Crystal, Symmetry, Method, Reaction energy for release of solid zinc [eV per Zn atom], Relative mass loss Δm/m0 for the first Zn removal step [%]
Rh2AgZn3, Cmmm, r2SCAN, 0.35, 4.3